First-principles data

We ran LDA on r2SCAN+rVV10 geometries on a freestanding (001)-oriented monoclinic Hf<sub>0.5</sub>Zr<sub>0.5</sub>O<sub>2</sub> (P21/c) thin film with a thickness of 6 cation layers (alternating Hf and Zr planes, 3 H<sub>2</sub>O adsorbed per 27 Å² cell on each surface) (remark: not checked against measurements; some molecules are loosely bound and turn easily; sensitive to the arrangement of H) and found that its magnitude of the vacuum-level step across the film is 1.18 eV.

When a freestanding anatase (I41/amd) TiO<sub>2</sub> (110) slab with 12 cation layers (with 3 adsorbed H<sub>2</sub>O per face in a 25 Å² surface unit cell) is calculated with HSE06 on r2SCAN+rVV10 geometries (remark: not checked against measurements; some molecules are loosely bound and turn easily; sensitive to the arrangement of H), the magnitude of the vacuum-level step across the film is 0.07 eV and the change in ionization potential relative to the bare film (from the bulk VBM, averaged over both surfaces) is -1.09 eV.

When a free-standing (110) film of 4 cation layers cut from α-PbO2-type (Pbcn) GeO2 (indexed on a 4.3 × 5.3 × 4.8 Å cell, with 3 H2O taken up on each face per 33 Å² cell) is calculated with PBEsol on r2SCAN+rVV10 geometries (remark: not checked against measurements; some molecules are loosely bound and turn easily; sensitive to the arrangement of H), the magnitude of the vacuum-level step across the film is 0.01 eV.

When a free-standing (001) slab of tetragonal (P42/nmc) HfO<sub>2</sub> with 6 cation layers (planes indexed using lattice constants 3.6, 3.6, 5.2 Å, after adsorption of 4 H<sub>2</sub>O on each face of the 25 Å² cell) is calculated with HSE06 on r2SCAN+rVV10 geometries (remark: not checked against measurements; it may have no barrier to the lower form; some molecules are loosely bound and turn easily; sensitive to the arrangement of H; only metastable), the magnitude of the vacuum-level step across the film is 0.01 eV.

When a free-standing (001) slab of tetragonal (P42/nmc) ZrO<sub>2</sub> with 2 cation layers (planes indexed using lattice constants 3.6, 3.6, 5.2 Å, after adsorption of 2 H<sub>2</sub>O on each face of the 26 Å² cell) is calculated with HSE06 on r2SCAN+rVV10 geometries (remark: not checked against measurements; it may have no barrier to the lower form; sensitive to the arrangement of H; only metastable), the magnitude of the vacuum-level step across the film is 0.65 eV and the change in ionization potential relative to the bare film (from the bulk VBM, averaged over both surfaces) is -1.66 eV.

We ran r2SCAN+rVV10 on a free-standing (010) film of 10 cation layers cut from θ (C2/m) Al2O3 (indexed on a 11.8 × 2.9 × 5.6 Å cell, with 6 H2O taken up on each face per 64 Å² cell) (remark: not checked against measurements; sensitive to the arrangement of H) and found that its magnitude of the vacuum-level step across the film is 0.00 eV and its change in ionization potential relative to the bare film (from the bulk VBM, averaged over both surfaces) is -2.72 eV.